According to B2GP-PLYP-D3(BJ)//ωB97X-D3(BJ), the gas-phase dissociative electron attachment e⁻ + Sc(vinyl)3 → Sc(vinyl)2⁻ (rearranged) + C2H3 (remark: not checked against measurements; spin-contaminated) has a thermochemical threshold energy at 0 K of 3.23 eV. According to CCSD(T)//ωB97X-D3(BJ), the gas-phase dissociative electron attachment e⁻ + PdCpF → PdCp⁻ (rearranged) + F (remark: not checked against measurements; a ground state's spin is unsure) has a thermochemical threshold energy at 0 K of 2.43 eV. According to r²SCAN-D4//ωB97X-D3(BJ), the gas-phase dissociative electron attachment e⁻ + CrCp(NH2) → CrCp⁻ + NH2 (remark: not checked against measurements) has a thermochemical threshold energy at 0 K of 2.62 eV. According to ωB97M-V//ωB97X-D3(BJ), the gas-phase ion-pair formation e⁻ + Hf(CF3)(NMe2)3 → Hf(CF3)(NMe2)2⁺ (rearranged) + NMe2⁻ + e⁻ (remark: not checked against measurements) has a thermochemical threshold energy at 0 K of 8.02 eV.